1. (0001)-oriented β-Si3N4 with 6.0 NH2 and 6.0 NH surface species per nm², band of the antisymmetric N-H stretch of hydrogen-bonded NH2 bonded to Si (the higher in wavenumber of 2 such; one mode per cell) at the reacting site after the step N-MoF5* + NH3 → N-MoF4(NH2)* + HF (earlier: MoF6 binds at N-H and loses F as HF; one surface proton had also moved), 1.5 nm² cell: r2SCAN+rVV10 (remark: not checked against measurements; the product may have lower forms) infrared intensity (per cell, field normal to the surface) 4.0 km/mol
2. the Σ5 (430)/(100)[001] asymmetric tilt grain boundary in fluorite CoSi2: r²SCAN shortest Co-Co distance 2.60 Å, shortest Co-Si distance 2.18 Å, shortest Si-Si distance 2.36 Å
3. α-cristobalite SiO2(101) with 4.9 single silanols per nm², band of the antisymmetric Si-O stretch of O bonded to two Si (one mode per cell) at the reacting site after the step O-SiH3* + H2O → O-SiH2(OH)* + H2 (earlier: SiH3(NiPr2) binds at O-H and loses NiPr2 as HNiPr2), 1.6 nm² cell: rev-vdW-DF2 (remark: the product may have lower forms) mean length of the stretching bonds 1.626 Å
4. amorphous In-Ga-Zn oxide (In:Ga:Zn = 3:1:2), H atom (of a hydroxyl; nearest O at 1.023 and 1.51 Å; its O has Zn at 1.94 Å (which has 4 O), In at 2.13 Å (4 O)) at interstitial H (charge -1; as a hydroxyl; nearest metals Zn at 2.5 Å, Ga at 2.6 Å, Zn at 2.6 Å, Zn at 2.6 Å and In at 2.7 Å): LAK on r2SCAN geometries (remark: such values missed their lab check, which had only other elements; a learned potential made the glass; it may ionize in a larger cell; metals trap two of the electrons, and in HSE06 such forms are almost never as stable as charge +1; includes a lasting rearrangement of the glass) quadrupole coupling C_Q of ²H 0.139 MHz, field-gradient asymmetry η 0.14
5. amorphous Al2O3 surface bearing 7.2 OH groups per nm², reaction O-H* + HfCp(OMe)3 → O-Hf(OMe)3* + CpH (HfCp(OMe)3 = (cyclopentadienyl)trimethoxohafnium), 1.11 nm² cell, gas at 10 Pa: transition-state theory on optB88-vdW//r2SCAN+rVV10 (remark: r2SCAN+rVV10 missed its lab check on sticking probabilities; a higher saddle may lie on the way; a lower path may exist; crowded by its periodic images; one patch of a glass that a learned potential made; other bonds change too; the slab has a lower form; with estimated vibrations) log10 of the net rate per site in s⁻¹, ignoring competing reactions (150 °C) 1.1, log10 of the net rate per site in s⁻¹, ignoring competing reactions (250 °C) 2.5, log10 of the net rate per site in s⁻¹, ignoring competing reactions (350 °C) 1.2, log10 of the net rate per site in s⁻¹, ignoring competing reactions (450 °C) 0.3
6. Ti(OMe)4 adsorbed on bare TiN(100), coverage 0.86 per nm², intact: rev-vdW-DF2 (remark: the same calculation in r2SCAN+rVV10 missed its lab check; counts from the monomer, though the vapour can be largely dimers) adsorption energy (negative if bound) -3.74 eV
7. amorphous In-Ga oxide (In:Ga = 1:1), Ga atom (bonded to 4 O; 1.81 Å from the defect) at an O vacancy (charge 0; the missing O was bonded to 3 In and 1 Ga; nearest metals Ga at 1.8 Å, In at 1.8 Å, In at 2.2 Å, In at 2.5 Å and Ga at 3.3 Å): LAK on r2SCAN geometries (remark: such values missed their lab check; a learned potential made the glass) quadrupole coupling C_Q of ⁷¹Ga -10.9 MHz
8. baddeleyite-type hafnia, Si–N complex (Si_Hf–N_i), charge +1, C1 symmetry: r²SCAN bond length N-O (the shortest at the defect) 1.416 Å, mean distance from Si to 3 O neighbours (for the defect's Si) 1.636 Å, net spin moment 0 μB
9. the reaction Mo((CH3)3CN)(NH2)* → Mo(NH2)* + (CH3)3CN* on Mo/N-terminated β-Mo2N(001): r2SCAN+rVV10//rev-vdW-DF2 (remark: the same calculation in rev-vdW-DF2 missed its lab check; the program warned about an electronic state) activation barrier from the adsorbed reactant 1.64 eV
10. Ge:B (Fd-3m, [B] = 2.0×10²⁰ cm⁻³, 0.463% of Ge sites), periodic array of neutral dopants, at the undoped r2SCAN lattice, no spin-orbit coupling, conduction band edge taken at L: TASK on r2SCAN geometries (remark: not checked against measurements) Fermi level below the valence band edge 0.168 eV, Fermi level below the conduction band edge 0.941 eV
11. Si(001)-2x1:Cl, reaction Si2H6(g) + Cl* → SiH3* + SiH3Cl(g) (exchange with a surface group; the two bonds swap partners) at a surface Si atom, 2.36 nm² cell: RPBE//r2SCAN+rVV10 (remark: not checked against measurements; includes a rearrangement after desorption) overall barrier (largest rise from any state to a later one, desorption included) 3.31 eV
12. NiOZr3 in Cmcm, r2SCAN structure, axes a < c < b: r2SCAN + Boltzmann transport with a constant mean free path (remark: not checked against measurements) transverse orbital magnetoresistance Δρ/ρ (averaged over three axes, with field times mean free path at 100 T nm) 1.2 %, transverse orbital magnetoresistance Δρ/ρ (averaged over three axes, with field times mean free path at 1000 T nm) 33 %, longitudinal orbital magnetoresistance Δρ/ρ (averaged over three axes, with field times mean free path at 100 T nm) 0.44 %, longitudinal orbital magnetoresistance Δρ/ρ (averaged over three axes, with field times mean free path at 1000 T nm) 7.4 %
13. D022-Ga3Ti in I4/mmm, (110) top surface, current in that plane and perpendicular to [1-11], single crystal with fully diffuse surfaces: r2SCAN + a Boltzmann size-effect model (remark: not checked against measurements; its bulk resistivity comes from a calculation that missed its lab check) thin-film resistivity at 295 K (5 nm thick) 19.9 μΩ cm, thin-film resistivity at 295 K (10 nm thick) 15.9 μΩ cm, thin-film resistivity at 295 K (20 nm thick) 13.8 μΩ cm
14. ZnO in the P63mc structure containing 8.8×10²⁰ titanium impurities per cubic centimeter on 2.08% of the zinc lattice positions, periodic array of neutral dopants, at the undoped r2SCAN lattice, no spin-orbit coupling: LAK on r2SCAN geometries (remark: not checked against measurements) mean energy of the second-lowest Ti d level in the conduction band (above the valence band edge) 4.06 eV, bottom of the second-lowest Ti d level in the conduction band (above the valence band edge) 3.79 eV, top of the second-lowest Ti d level in the conduction band (above the valence band edge) 4.34 eV, filling of the second-lowest Ti d level in the conduction band 0.0 %, share on Ti of the second-lowest Ti d level in the conduction band 53 %
15. SiH3* → SiH2* + H* on Ni(111): RPBE//rev-vdW-DF2 activation barrier from the adsorbed reactant 0.04 eV
16. the gas-phase dissociative ionization e⁻ + In(CF3) → In⁺ + CF3 + 2 e⁻: CCSD(T)//ωB97X-D3(BJ) (remark: not checked against measurements) thermochemical threshold energy at 0 K 8.22 eV